| crystal | system | method | remark | imaginary frequency ν‡ with the rest of the glass network frozen [cm⁻¹] | interatomic distance from the attacked B center to the leaving-group O [Å] | B···S separation of the attacked centre and the guest molecule's S [Å] | separation of the migrating hydrogen from the molecule-derived sulfur [Å] | separation between the departing oxygen and the hydrogen being transferred [Å] |
|---|---|---|---|---|---|---|---|---|
| Si28B6P4O75 model of BPSG with three B and two P for every 14 Si | reaction B-O + H2S → B-SH + H-O of one molecule with one B-O bond, at one 1.37 Å bond picked for a low transition state, with the attacked B bonded to 3 O, and the leaving O to 1 B and 1 Si at an angle of 127° to the bond, at the transition state | r2SCAN+rVV10 | the glass is a bond-switching model | 1023 | 1.57 | 2.10 | 1.62 | 1.23 |